{"compound": "a single Mo adatom on Cu(110) under 3% of biaxial compression", "method": "r²SCAN+rVV10", "d_TS(ad–Cu), shortest, lowest-barrier hop [angstrom]": 2.47, "h_TS of the easiest hop (zero at the clean surface's outermost atom) [angstrom]": 1.27, "net atomic charge from Bader analysis at the saddle of the easiest hop [e]": 0.40, "magnitude of the adatom's Hirshfeld magnetic moment (spin only) at the easiest hop's transition state [μ_B]": 3.36}